{"compound": "SiMe3F adsorbed on hydroxylated monoclinic HfO2(-111), with 2.3 terminal OH and 2.3 bridging OH per nm²", "system": "adsorbed as the whole molecule, 0.76 per square nanometre", "method": "ωB97M-V//r2SCAN+rVV10", "remark": "not checked against measurements; at best metastable, as a reacted form is lower in r2SCAN+rVV10", "adsorption energy (negative if bound) [eV]": -1.09}
{"compound": "AlMe3 adsorbed on bare Si(111), with adatoms and rest atoms (2×2)", "system": "coverage 0.65 per nm², intact", "method": "ωB97M-V//r2SCAN+rVV10", "remark": "the same calculation in r2SCAN+rVV10 missed its lab check; counts from the monomer, though the vapour can be largely dimers; at best metastable, as a reacted form is lower in r2SCAN+rVV10", "adsorption energy (negative if bound) [eV]": -1.16}
{"compound": "AlH(CH3)2 adsorbed on CoAl(110) exposing both Al and Co atoms", "method": "rev-vdW-DF2", "remark": "this method missed its lab check; some starts fell apart, so it may be short-lived", "adsorption energy (negative if bound) [eV]": -2.56, "formation energy (against Al(s), CH4(g) and H2(g)) [eV]": -0.77}
{"compound": "Si2H6 adsorbed on Si-terminated tetragonal MoSi2(112) precovered with 4.0 N(CH3)2 per nm²", "system": "surface cell area 1.24 nm²", "method": "optB88-vdW//rev-vdW-DF2", "remark": "the same calculation in rev-vdW-DF2 missed its lab check on clean surfaces", "adsorption energy (negative if bound) [eV]": -0.46, "change in adsorption energy from the clean surface (positive if weaker) [eV]": 0.00}
{"compound": "SiHI3 on Si-terminated TaSi2(10-12)", "method": "RPBE//rev-vdW-DF2", "remark": "the same calculation in rev-vdW-DF2 missed its lab check", "adsorption energy (negative if bound) [eV]": 0.35, "formation energy (against HI(g), SiH4(g) and H2(g)) [eV]": -1.46}
{"compound": "AlMe3 adsorbed on Ge(110) with one H on each top Ge atom", "system": "adsorbed as the whole molecule, 0.74 per square nanometre", "method": "RPBE-D3//r2SCAN+rVV10", "remark": "not checked against measurements; counts from the monomer, though the vapour can be largely dimers", "adsorption energy (negative if bound) [eV]": -0.46}
{"compound": "C2H6 adsorbed on TiN(100) exposing both N and Ti atoms", "method": "RPBE//rev-vdW-DF2", "remark": "the same calculation in rev-vdW-DF2 missed its lab check", "adsorption energy (negative if bound) [eV]": 0.17, "formation energy (against CH4(g) and H2(g)) [eV]": 1.00}
{"compound": "AsH3 adsorbed on β-Si3N4(0001) with 6.0 F and 6.0 NH per nm²", "system": "coverage 0.67 per nm², intact", "method": "r2SCAN+rVV10", "remark": "not checked against measurements", "adsorption energy (negative if bound) [eV]": -0.28}
{"compound": "P(NMe2)3 adsorbed on hydroxylated α-Al2O3(0001), with 15.3 bridging OH per nm²", "system": "coverage 0.73 per nm², intact", "method": "r2SCAN+rVV10", "remark": "not checked against measurements", "adsorption energy (negative if bound) [eV]": -0.86}
{"compound": "B2H6 adsorbed on hydroxylated bixbyite Y2O3(111), with 3.1 bridging OH per nm²", "system": "coverage 0.52 per nm², intact", "method": "ωB97M-V//r2SCAN+rVV10", "remark": "not checked against measurements; at best metastable, as a reacted form is lower in r2SCAN+rVV10", "adsorption energy (negative if bound) [eV]": -0.53}
{"compound": "atomic Cl adsorbed on Al/Sc-terminated Al3Sc(111) precovered with 8.6 Cl per nm²", "system": "1.16 nm² cell", "method": "optB88-vdW//rev-vdW-DF2", "remark": "the same calculation in rev-vdW-DF2 missed its lab check on clean surfaces", "adsorption energy (negative if bound) [eV]": -3.52, "change in adsorption energy from the clean surface (positive if weaker) [eV]": 0.50}
{"compound": "atomic F adsorbed on Si0.5Ge0.5(100)-(2×1), with one H on each dimer atom", "system": "coverage of 0.82 nm⁻²", "method": "rev-vdW-DF2//r2SCAN+rVV10", "remark": "not checked against measurements; one random arrangement of the alloy; a bond of the surface opens", "adsorption energy (negative if bound) [eV]": -4.08, "adsorption energy (against half a free F2 molecule) [eV]": -2.90}